A neutral H interstitial in HfCo2 (space group Fd-3m) (24-atom cell) was studied in PBEsol, where its DOS near E_F (about ±0.4 eV) equals 1.221 states/eV per atom, its spin polarization near E_F equals -16.18 % and its highest spin moment of any atom equals 0.434 Bohr magnetons.
A 2D sheet of molybdenum rhenium selenide (MoReSe₄) (space group Cm) (2 layers) was studied in PBE+D3(BJ), where its DOS near E_F (about ±0.2 eV) equals 0.431 states/eV per atom.
Within r2SCAN, Bi substituting for Ge (next to 3 Ge and 1 Si) in Ge7Si5 (space group P1) (1 in 21) is found to have a substitution energy of 1.65 eV.
Within PBE, Co_{Ni} in gaspéite (NiCO₃) (1 in 8) is found to have a net spin magnetization integrated over the cell of 1 Bohr magnetons and a highest spin moment of any atom of 2.565 Bohr magnetons.
A 2D sheet of HfTiS₂Se₂ (space group Pm) (2 layers) was studied in PBE+D3(BJ), where its mean distance to the closest neighbouring atom equals 2.496 angstrom, its z_max − z_min of the atomic positions equals 9.086 angstrom and its mean interlayer d-spacing equals 5.894 angstrom.
Within CHGNet 0.3.0 (machine-learned potential), a (1 0 0)-oriented surface of tantalum niobium telluride (TaNbTe₈) (space group P422) (19.4 Å film) is found to have an E_surf of 0.00 J/m^2.
Within r2SCAN, TiPtSi (space group F-43m) is found to have a birefringence Δn (n_e − n_o) of 0.000.
Within HSEsol, tantalum niobium phosphide (Ta₃NbP₄) (space group C2) is found to have a calculated VBM–CBM gap of 0.00 eV.